Simulation summary

* BaSBr (Immm): r²SCAN average volume per atom 35.5 Å3/atom